Calculated properties

| crystal | symmetry | functional | result |
|---|---|---|---|
| Co3V(PO4)4 | Pm | r2SCAN+U | mean Bader basin volume V_Bader of Co 8.5 Å3; mean Bader basin volume V_Bader of V 7.2 Å3; mean Bader basin volume V_Bader of P 2.8 Å3; mean Bader basin volume V_Bader of O 14.1 Å3 |
| Zr₂TiNi₂Pd₂As₄ | Pm, No. 6 | r2SCAN | mean Bader basin volume V_Bader of Zr 13.7 Å3; mean Bader basin volume V_Bader of Ti 10.6 Å3; mean Bader basin volume V_Bader of Ni 13.5 Å3; mean Bader basin volume V_Bader of Pd 17.7 Å3; mean Bader basin volume V_Bader of As 20.7 Å3 |
| NiCuAu₆ | I4/mmm, No. 139 | r2SCAN | mean Bader basin volume V_Bader of Ni 10.7 Å3; mean Bader basin volume V_Bader of Cu 10.5 Å3; mean Bader basin volume V_Bader of Au 17.6 Å3 |
| ordered BaI₀.₅Cl₁.₅ | P4̄m2, No. 115 | r2SCAN+rVV10 | mean Bader basin volume V_Bader of Ba 27.5 Å3; mean Bader basin volume V_Bader of I 47.4 Å3; mean Bader basin volume V_Bader of Cl 34.8 Å3 |
| YNi₂Ga₅ | Immm, No. 71 | r2SCAN | mean Bader basin volume V_Bader of Y 16.4 Å3; mean Bader basin volume V_Bader of Ni 15.2 Å3; mean Bader basin volume V_Bader of Ga 16.2 Å3 |
| EuLuCuS3 | Cmcm | r2SCAN | mean Bader basin volume V_Bader of Eu 19.7 Å3; mean Bader basin volume V_Bader of Lu 13.4 Å3; mean Bader basin volume V_Bader of Cu 12.6 Å3; mean Bader basin volume V_Bader of S 25.8 Å3 |
| TlCeW2O8 | C2/c | r2SCAN+U | mean Bader basin volume V_Bader of Tl 26.9 Å3; mean Bader basin volume V_Bader of Ce 17.2 Å3; mean Bader basin volume V_Bader of W 9.1 Å3; mean Bader basin volume V_Bader of O 13.5 Å3 |
| SrPd2P | Pnma | r2SCAN | mean Bader basin volume V_Bader of Sr 17.0 Å3; mean Bader basin volume V_Bader of Pd 19.9 Å3; mean Bader basin volume V_Bader of P 18.3 Å3 |
| TiNb₂Mn | I4/mmm, No. 139 | r2SCAN | mean Bader basin volume V_Bader of Ti 10.7 Å3; mean Bader basin volume V_Bader of Nb 18.2 Å3; mean Bader basin volume V_Bader of Mn 15.9 Å3 |
| Ca₃Mg₄Cu₂ | C2/m, No. 12 | r2SCAN | mean Bader basin volume V_Bader of Ca 17.5 Å3; mean Bader basin volume V_Bader of Mg 23.8 Å3; mean Bader basin volume V_Bader of Cu 41.9 Å3 |
| ordered Ta₀.₂Nb₀.₈Mn | P4/mmm, No. 123 | r2SCAN | mean Bader basin volume V_Bader of Ta 14.7 Å3; mean Bader basin volume V_Bader of Nb 14.2 Å3; mean Bader basin volume V_Bader of Mn 14.1 Å3 |
| Pd₁₂CuGa₃ | P4/mmm, No. 123 | r2SCAN | mean Bader basin volume V_Bader of Pd 15.5 Å3; mean Bader basin volume V_Bader of Cu 11.3 Å3; mean Bader basin volume V_Bader of Ga 11.9 Å3 |